First-principles data

DFT (LDA) run on PbZnSnTe₃ (Imm2) finished: frequency of the lowest Γ-point optical mode (negative values denote imaginary frequencies) = -83.49 cm-1
DFT-r2SCAN run on Mg₂ZrO₄ (Pbam) finished: frequency of the lowest Γ-point optical mode (negative values denote imaginary frequencies) = 46.81 cm-1, direction-averaged optical dielectric constant = 3.561, zero-frequency electronic refractive index (directional average) = 1.887